Simulation summary

Compound	Case	Theory	Remark	Result
the product complex of the gas-phase ligand exchange PtCl2(CO)2 + Al(CH3)3 → Pt(CH3)Cl(CO)2 + Al(CH3)2Cl	singlet	ωB97X-D3(BJ)	-	Pt–Cl distance (bond broken in the reaction) 3.35 Å; platinum-chlorine bond order from Mayer analysis for the bond that the reaction breaks 0.09; Al–C distance (bond broken in the reaction) 4.13 Å; aluminum-carbon bond order from Mayer analysis for the bond that the reaction breaks 0.00; distance between the Pt and C atoms that become bonded in the reaction 2.06 Å; Mayer bond order of the new Pt–C bond made by the reaction 0.91
hydroxylated monoclinic ZrO2(-111), with 4.5 bridging OH per nm²	reaction butanal → butanal* (bound by its C and its O), 1.33 nm² cell	ωB97M-V//r2SCAN+rVV10	r2SCAN+rVV10 missed its lab check on barriers	transition-state energy referenced to the reactants at infinite separation -1.06 eV
3C-SiC crystal (F-43m) with 1.8×10²¹ tellurium atoms per cubic centimeter incorporated on 3.7% of its silicon sites	periodic array of neutral dopants, at the undoped r2SCAN lattice, site symmetry -43m, no spin-orbit coupling	HSE06 on r2SCAN geometries	this method missed its lab check; another form is close in energy, and other methods may prefer it	calculated ΔE_g (undoped host, same electron density, jellium background) -0.120 eV; optical effective mass m*_opt of the dopant-free host with as many extra electrons and a uniform neutralizing background 0.402 m₀; unscreened free-carrier plasma energy of the undoped crystal with as many electrons and a uniform neutralising background 3.51 eV
wurtzite-structure GaN containing 8.33 at.% zinc and 8.33 at.% silicon relative to total cations	stress-free, one quasi-random Ga40Zn4Si4N48 cell, single domain	DFT (r2SCAN)	not checked against measurements	stiffness matrix element C11 357 GPa; stiffness matrix element C12 132 GPa; stiffness matrix element C13 96 GPa; stiffness matrix element C33 390 GPa; stiffness matrix element C44 96 GPa